With r2SCAN + spin-orbit coupling, we obtain for orthorhombic Ir<sub>3</sub>Co<sub>3</sub>Cr<sub>2</sub> (Amm2) a MAE per unit volume of 7.75 MJ/m³ and a magnetocrystalline anisotropy energy of 0.99 meV per magnetic atom.

Calculations on monoclinic PtCuF<sub>6</sub> (Cc) with r2SCAN yield a root-mean-square displacement of Cu along one axis at 298 K of 0.091 Å, a root-mean-square displacement of Pt along one axis at 298 K of 0.083 Å and a root-mean-square displacement of F along one axis at 298 K of 0.114 Å.

With r2SCAN, we obtain for monoclinic Cu<sub>2</sub>IrLa<sub>8</sub> (C2/m) a principal component of the electric field gradient at the iridium site of -9.85 ×10²¹ V/m², a η of the EFG at Ir of 0.56, an abs(C<sub>Q</sub>) for Ir of 194 MHz and a highest NQR transition frequency for Ir of 102 MHz.

Calculations on the Li<sub>Mg</sub> defect in triclinic MgMoO<sub>4</sub>·H<sub>2</sub>O (P-1) (growth conditions giving the lowest defect formation energy) with r2SCAN with HSE06 band edges yield an E<sub>f</sub>(q = +1, E<sub>F</sub> = E<sub>VBM</sub>) of 0.35 eV.

With r2SCAN, we obtain for tetragonal CoY<sub>2</sub>LaCa (P4/mmm) a density of states at the Fermi energy of 1.04 per eV per atom and a γ<sub>band</sub> of 12.30 mJ/(mol K²).

With r2SCAN, we obtain for AgS2O7 (P-1) (at 300 K) a median group velocity of heat-carrying phonons along the direction of highest thermal conductivity of 1.9 km/s and a κ-weighted median phonon lifetime for transport along the most conductive direction of 3.1 ps.

Calculations on orthorhombic PtRhCo<sub>4</sub> (Cmcm) with r2SCAN + spin-orbit coupling yield an orbital moment μ<sub>L</sub> of Rh for b-axis magnetisation of 0.050 Bohr magnetons, an orbital moment μ<sub>L</sub> of Pt for b-axis magnetisation of 0.112 Bohr magnetons, a μ<sub>orb</sub> of Rh (spins ∥ a) of 0.053 Bohr magnetons and a μ<sub>orb</sub> of Pt (spins ∥ a) of 0.106 Bohr magnetons.

With r2SCAN, we obtain for tetragonal Ir<sub>4</sub>SiP (P4/mmm) a principal component of the electric field gradient at the iridium site of 2.77 ×10²¹ V/m², a η of the EFG at Ir of 0.96, an abs(C<sub>Q</sub>) for Ir of 54.7 MHz and a highest NQR transition frequency for Ir of 31.3 MHz.

Calculations on Ni on Mg's site in Bi2MgO4 (C2/m) (in the growth that favours it most) with r2SCAN with HSE06 band edges yield an E<sub>f</sub>(q = 0, E<sub>F</sub> = E<sub>VBM</sub>) of 0.16 eV.

With r2SCAN + spin-orbit coupling, we obtain for tetragonal Ni<sub>12</sub>Sc (I4/mmm) an orbital contribution to the Sc magnetic moment with spins oriented along the c axis of -0.006 Bohr magnetons and a μ<sub>orb</sub> of Sc (spins ∥ a) of -0.006 Bohr magnetons.

Calculations on tetragonal Al<sub>2</sub>PtIrMn<sub>2</sub>Ti<sub>2</sub> (P-4m2) with r2SCAN yield an abs(C<sub>Q</sub>) for Ir of 55.4 MHz, a highest NQR transition frequency for Ir of 27.7 MHz, a principal component of the electric field gradient at the platinum site of 2.87 ×10²¹ V/m² and a η of the EFG at Pt of 0.00.

Calculations on tetragonal Ga<sub>2</sub>IrNiFe<sub>2</sub>Mn<sub>2</sub> (P-4m2) with r2SCAN yield a principal component of the electric field gradient at the iridium site of -4.72 ×10²¹ V/m², a η of the EFG at Ir of 0.12, an abs(C<sub>Q</sub>) for Ir of 93.1 MHz and a highest NQR transition frequency for Ir of 46.7 MHz.

With r2SCAN, we obtain for tetragonal Au<sub>2</sub>Cu (I4/mmm) an abs(C<sub>Q</sub>) for Au of 55.8 MHz and a highest NQR transition frequency for Au of 27.9 MHz.

Calculations on the Bi<sub>Sr</sub> defect in monoclinic Bi<sub>2</sub>Sr<sub>2</sub>O<sub>5</sub> (P2<sub>1</sub>/m) (crystallographic site 2e at (0.11, 0.25, 0.15), synthesis conditions most favoring the defect) with r2SCAN with HSE06 band edges (remark: further charges may be stable) yield a formation energy for E<sub>F</sub> in the middle of the band gap of 0.23 eV.

Calculations on the neutral Va<sub>Lu</sub> defect in zircon lutetium orthovanadate (in the lutetium-rich limit) with r2SCAN (remark: ends as another defect, in which one V atom has left its own site and ends 0.9 Å from the empty one) yield an E<sub>f</sub> of 14.9 eV.

Calculations on orthorhombic In<sub>2</sub>CoMg (Imm2) with r2SCAN + spin-orbit coupling yield a Co orbital magnetic moment (spin quantization axis along [0 1 0.07]) of 0.086 Bohr magnetons.

Calculations on orthorhombic Ru<sub>3</sub>Cr (Imm2) with r2SCAN + spin-orbit coupling yield an orbital moment μ<sub>L</sub> of Cr for b-axis magnetisation of 0.001 Bohr magnetons and a Cr orbital magnetic moment (spin quantization axis along [1 0 −0.46]) of 0.010 Bohr magnetons.

Calculations on orthorhombic IrFe<sub>2</sub>Si (Immm) with r2SCAN yield a η of the EFG at Si of 0.59.

With r2SCAN + spin-orbit coupling, we obtain for tetragonal Co<sub>3</sub>WTi<sub>4</sub> (P4/mmm) a MAE per unit volume of -0.74 MJ/m³ and a magnetocrystalline anisotropy energy of -0.17 meV per magnetic atom.

With r2SCAN, we obtain for orthorhombic Ga<sub>2</sub>IrSr (Cmcm) a principal component of the electric field gradient at the iridium site of 17.1 ×10²¹ V/m² and a η of the EFG at Ir of 0.01.

Calculations on orthorhombic GaNiSr<sub>6</sub> (Amm2) with r2SCAN yield an abs(C<sub>Q</sub>) for Ga of 28.4 MHz and a highest NQR transition frequency for Ga of 14.9 MHz.

With r2SCAN, we obtain for rhombohedral Pt<sub>7</sub>Sr<sub>3</sub>B<sub>2</sub> (R-3m) a principal component of the electric field gradient at the boron site of -0.14 ×10²¹ V/m², an abs(C<sub>Q</sub>) for B of 0.141 MHz and a highest NQR transition frequency for B of 0.071 MHz.

Calculations on tetragonal S12A7 (I-4) with r2SCAN yield a powder SHG coefficient of 0.21 pm/V.

Calculations on the Mössbauer hyperfine parameters of 197Au in trigonal Al<sub>2</sub>ZnAu<sub>2</sub>Ca (P-3m1) with r2SCAN yield a Mössbauer quadrupole splitting of gold of 1.26 mm/s, a principal component of the electric field gradient at the gold site of 11.9 ×10²¹ V/m² and a η of the EFG at Au of 0.00.